compound & case & theory & result \\
\hline
transition state of the gas-phase oxygen transfer Ru(PhEt) + N2O → RuO(PhEt) + N2 & singlet path; PhEt: ethylbenzene & ωB97X-D3(BJ) & N-O distance (breaking bond) 1.24 Å; N-O Mayer bond order (breaking bond) 1.55; Ru-O distance (forming bond) 3.24 Å; Ru-O Mayer bond order (forming bond) 0.15 \\
reactant complex of the gas-phase oxygen transfer Ru(C6H6) + N2O → RuO(C6H6) + N2 & triplet & ωB97X-D3(BJ) & N-O distance (bond that the reaction breaks) 1.35 Å; N-O Mayer bond order (bond that the reaction breaks) 1.08; Ru-O distance (bond that the reaction forms) 2.07 Å; Ru-O Mayer bond order (bond that the reaction forms) 0.49 \\